Within r2SCAN, (111) cleavage through a layer of interstitial Cu in silicon (Fd3̄m) (Cu areal density 1.95 nm⁻², i.e. 1 per 4 in-plane primitive cells, uncharged cell, interlayer spacing 2.36 Å at the cut) is found to have a decohesion energy without relaxation at a separation of 2.2 Å beyond the equilibrium interplanar spacing of 2.769 J/m² and an ideal work of separation (rigid, fully separated) of 2.914 J/m².

Within r2SCAN, Oᵢ-Al_Ga in IGZO (P2/m) (Ga and Zn ordered in rows, charge 0, on the O site with 1 Ga at 1.94 Å and 3 In at 2.21 to 2.23 Å, atom: O with 1 Al at 1.84 Å, 2 Zn at 1.97 Å, 1 Ga at 2.01 Å and 1 O at 2.37 Å, 1.8 Å from the defect) is found to have a ground-state partial charge on oxygen from Bader analysis of -1.40 e and a Bader charge difference Δq of O (defective minus pristine crystal) of -0.10 e.

Within RPBE//rev-vdW-DF2, adsorbed SiI₄ on the Ni-terminated (100) surface of δ-Ni₂Si (axis convention b < a < c) (remark: the same calculation in rev-vdW-DF2 missed its lab check; some starts fell apart, so it may be short-lived) is found to have an adsorption energy ΔE_ads (exothermic negative) of -0.63 eV and a formation energy (gas-phase references: HI, SiH₄, H₂) of -2.95 eV.

Within HSE06, V_O-V_O in alpha-quartz silica (P3₂21) (lowest-energy configuration for each charge state) (remark: not checked against measurements) is found to have a defect relaxation volume for q = 0 of -27.8 Å³, a strain derivative of the formation energy in charge state 0 under tensile biaxial strain in the (001) plane of 94 meV/%, a lowest slope of formation energy vs. tensile strain among defect orientations, uniaxial stress along [100], charge 0 of 6 meV/% and a strain derivative of the defect formation energy for uniaxial stress along [100] (tensile strain positive), charge state 0, maximum over defect orientations of 70 meV/%.

Within ωB97M-V//ωB97X-D3(BJ), the gas-phase oxidative addition Co(CO)2(NO) + CH4 → CoH(CH3)(CO)2(NO) (remark: spin-contaminated) is found to have an Eckart tunneling correction factor for the highest transition state at 100 °C of 1, an Eckart tunneling correction factor for the highest transition state at 200 °C of 1, an Eckart tunneling correction factor for the highest transition state at 300 °C of 1 and an Eckart tunneling correction factor for the highest transition state at 400 °C of 1.

a free-standing (100) film of 6 cation layers cut from antipolar orthorhombic (Pbca) HfO2 (indexed on a 10.0 × 5.2 × 5.0 Å cell, with 1 HCl taken up on each face per 26 Å² cell) was studied in r2SCAN+rVV10 (remark: not checked against measurements; sensitive to the arrangement of H), where its absolute difference in E_vac between the top and bottom surfaces equals 0.00 eV and its ionisation potential shift relative to the clean slab (measured from the bulk valence band maximum, averaged over the two faces) equals 0.67 eV.

Within ωB97X-D3(BJ), the gas-phase abstraction pathway from Ga(C₂H₅)₃ + H to Ga(C₂H₄)(C₂H₅)₂ + H₂ is found to have a Ga Hirshfeld charge (first product) of 0.42 e, a bond length d_H-H (new bond in product 2) of 0.76 Å and an order of the new H–H bond in the second reaction product from Mayer analysis of 1.00.

An O atom (bonded to 1 In, 1 Ga and 1 Zn; 2.64 Å from the defect) at interstitial H (charge -1; as a hydroxyl; nearest metals Ga at 2.2 Å, Zn at 2.2 Å, Ga at 2.5 Å, Zn at 2.6 Å and In at 3.1 Å) in amorphous In-Ga-Zn-O (In:Ga:Zn = 4:2:3) was studied in r2SCAN (remark: not checked against measurements; a learned potential made the glass; metals trap two of the electrons, and in HSE06 such forms are almost never as stable as charge +1; includes a lasting rearrangement of the glass; without the cell's charged background, about 0.2 eV higher per unit of positive charge; with the core hole its sign may differ), where its initial-state O 1s core-level shift (CLS) from the mean O binding energy in the defect-free film equals -0.35 eV and its ΔEB(O 1s, initial state) with respect to the same site in the defect-free cell equals -0.31 eV.

HNMe2 adsorbed on bare Ru(0001) (associative (non-dissociative) adsorption at 0.99 nm⁻²) was studied in rev-vdW-DF2, where its shortest bond from adsorbate N to surface Ru equals 2.24 Å.

Within r2SCAN with half a core hole, an O atom (neighbours Ga at 1.89 Å (which has 5 O), Ga at 2.05 Å (5 O), Ga at 2.07 Å (4 O), Ga at 2.16 Å (5 O); 3.45 Å from the defect) at an O vacancy (charge +2; the missing O was bonded to 3 Ga; nearest metals Ga at 2.4 Å, Ga at 2.5 Å, Ga at 2.6 Å, Ga at 3.5 Å and Ga at 3.5 Å) in glassy Ga₂O₃ (1 eV broadening applied, energy calibrant: measured ZnO peak) (remark: such values missed their lab check; a learned potential made the glass; includes a lasting rearrangement of the glass) is found to have an O K-edge absorption onset at a cross section of 0.25 Mb of 532.07 eV, a spectral centroid Ec of the oxygen K-edge absorption in the range 528 to 548 eV of 539.28 eV, an O K-edge XANES peak energy (peak 1 of 3) of 534.3 eV, a position of the 2nd of 3 oxygen K-edge absorption peaks of 537.1 eV and an O K-edge photoabsorption peak location (no. 3 of 3) of 541.2 eV.

Within r2SCAN-D4/SMD//B3LYP-D4, the aqueous cleavage of the Si-H bond of SiH2F-H by OH⁻ (3 further explicit waters, etchant at 1 mol/L, associative path) (remark: this method missed its lab check; the change with temperature is unreliable) is found to have a decadic logarithm of the Eyring–Polanyi rate per bond in s⁻¹ at 80 °C with etchant at 1 mol dm⁻³ of 7.1.

Within r2SCAN, C_Ga substitutional defect at a 30° Shockley partial with As core in gallium arsenide (F4̄3m) (Burgers vector 1/6⟨112⟩, line along ⟨110⟩, glide plane (111), core structure: glide set, with its core atoms paired along the line, one defect per 16.0 Å of line) (remark: this method missed its lab check in Si) is found to have a defect–dislocation interaction energy at EF = Eg/2 above the VBM, attraction counted as positive, charge 0 at the core and +1 in bulk of 0.55 eV, a defect–dislocation interaction energy at defect charge q = +1, with attraction counted as positive of 0.38 eV, a defect–dislocation interaction energy at defect charge q = 0, with attraction counted as positive of 0.92 eV and a defect–dislocation interaction energy at defect charge q = -1, with attraction counted as positive of 1.37 eV.

the gas-phase dissociative ionization e⁻ + AlFBr2 → AlBr2 + F⁺ + 2 e⁻ was studied in r2SCAN-D4//ωB97X-D3(BJ) (remark: not checked against measurements), where its Eth (thermochemical, 0 K) equals 23.91 eV.

Within rev-vdW-DF2, solid Zr(C14H24N)(C7H7) (C14H24N has SMILES Cc1c(C(C)(C)C)[n-]c(C(C)(C)C)c1C, C7H7 has SMILES C1=CC=C[CH-]C=C1) (molecular crystal, space group P212121, 4 formula units per primitive cell) (remark: this method missed its lab check on differences between like compounds; this functional's sublimation energies depend on the pseudopotentials) is found to have a ΔE_sub (static, no vibrations) of 128.2 kJ/mol, a ΔH_sub(298 K) estimated as ΔE_static − 2RT of 123.2 kJ/mol, a rigid-molecule static sublimation energy (in-crystal molecular geometry) of 131.3 kJ/mol and an energy of the gas-phase optimised molecule relative to the isolated molecule in its crystal conformation of -3.1 kJ/mol.

Within rev-vdW-DF2 on r2SCAN+rVV10 geometries, the reaction Al-O + H2S → Al-SH + H-O of one molecule with one Al-O bond in amorphous Al2O3 (mean over 3 typical bonds) (remark: the same calculation in r2SCAN+rVV10 missed its lab check on reaction energies; a learned potential made the glass; the search is unsure in glasses with a metal; many such bonds gave no path; at some sites the attacked bond doesn't fully break; at some sites it includes a lasting rearrangement of the glass) is found to have a reaction energy relative to the gas-phase molecule and the pristine glass (negative = exothermic) of 3.34 eV.

Within HSE06 (relaxed in HSE06), amorphous indium gallium oxide (1:5 In:Ga) with one O replaced by N (at the oxygen site whose three bonds to gallium measured 1.83, 1.95 and 1.95 Å before defect formation) (remark: a learned potential made the glass; not checked against measurements, and a related check on crystals missed; one site in one model) is found to have an energy change on filling the oxygen vacancy from ½N₂ (charge 0 before and -1 after, Fermi level at the conduction band edge, negative if favourable) of -0.26 eV and an energy change on filling the oxygen vacancy from ½N₂ (charge +2 before and -1 after, Fermi level at the conduction band edge, negative if favourable) of -0.32 eV.

Within optB88-vdW//rev-vdW-DF2, CH₃C(CH₂)CH₃ on Al/Co-terminated CoAl(110) (remark: the same calculation in rev-vdW-DF2 missed its lab check on binding energies) is found to have a Gibbs free energy change on adsorption (harmonic) at 200 °C and 10 Pa of 0.23 eV, a Gibbs free energy change on adsorption (harmonic) at 300 °C and 10 Pa of 0.51 eV and a Gibbs free energy change on adsorption (harmonic) at 400 °C and 10 Pa of 0.78 eV.

Within r2SCAN+rVV10, TiCl₄ on pristine rutile-type GeO₂(110) (associative (non-dissociative) adsorption at 0.93 nm⁻²) (remark: not checked against measurements; partly dissociated, with a bond stretched by over 18%; depends on the slab's thickness; at best metastable, as a reacted form is lower in r2SCAN+rVV10) is found to have an adsorbate binding energy Eb (more negative = stronger binding) of -1.46 eV.

Within vdW-DF2, HCl adsorbed on bare RuAl(110) (coverage 1.00 per nm², reacted: split into Cl (on Al and Ru) and H (on Ru), 1 Cl-H bond opened) (remark: the same calculation in r2SCAN+rVV10 missed its lab check; other products may be lower) is found to have a reactive adsorption energy E_ads vs. gas-phase adsorbate (more negative = stronger binding) of -1.59 eV.

3-atom Sn cluster on the Ti(0001) surface (lowest-energy isomer identified, without surface reaction) was studied in r2SCAN+rVV10 (remark: this method missed its lab check; the slab's magnetism may be an artefact), where its binding energy per atom relative to isolated adatoms (positive = bound) equals 0.10 eV, its E_detach (one atom to an isolated adatom) equals 0.06 eV and its binding energy per atom relative to free atoms (positive = bound) equals 4.42 eV.

Within r2SCAN, an In atom (with a share of the trapped electrons; neighbours O at 2.12, 2.14, 2.30 and 2.37 Å; nearest metal In at 2.87 Å; 1.69 Å from the defect) at an O vacancy holding one H (charge -1; as H on metal; the missing O was bonded to 2 In and 2 Zn; nearest metals In at 1.3 Å, In at 1.7 Å, In at 2.8 Å, Zn at 3.8 Å and Ga at 3.8 Å) in amorphous In-Ga-Zn-O (In:Ga:Zn = 3:1:2) (remark: such values missed their lab check, which had only other elements; a learned potential made the glass; metals trap two of the electrons, and in HSE06 such forms are almost never as stable as charge +1) is found to have a ¹¹⁵In nuclear quadrupole coupling constant (C_Q) of 373 MHz and an EFG asymmetry parameter η of 0.47.

Within RPBE, the point defect Oᵢ in diplatinum silicide (I4/mmm) (remark: not checked against measurements) is found to have an E_f − E_f,min for O sites, Pt-rich limit bounded by zero native defect formation energy of 0.34 eV, an E_f − E_f,min for O sites, Si-rich limit bounded by zero native defect formation energy of 1.72 eV and a defect formation energy relative to the lowest-energy O site, with chemical potentials halfway between their extremes of 1.03 eV.

Co diffusion by exchange with a vacancy in tantalum disilicide (P6₂22) (replacing silicon, with a silicon-site vacancy as its partner) was studied in RPBE on r2SCAN geometries (remark: not checked against measurements; activation energies built on it missed their lab check), where its migration energy along [001] equals 0.81 eV, its upper limit on the migration energy for diffusion in all three dimensions equals 1.00 eV and its peak energy of the highest impurity–vacancy exchange step, measured from the most strongly bound impurity–vacancy pair equals 0.81 eV.

Within ωB97X-D3(BJ), gaseous ReI⁻ (sextet, anion of: rhenium monoiodide) is found to have an E_ZPE of 0.008 eV and a harmonic vibrational frequency of 128 cm⁻¹.